Calculated properties

| formula | symmetry | functional | formation energy [eV atom⁻¹] |
|---|---|---|---|
| rhombohedral BiInSe2 | R3m, no. 160 | r2SCAN+rVV10 | -0.41 |
| tetragonal lanthanum sulfofluoride | P4/nmm, no. 129 | r²SCAN | -3.46 |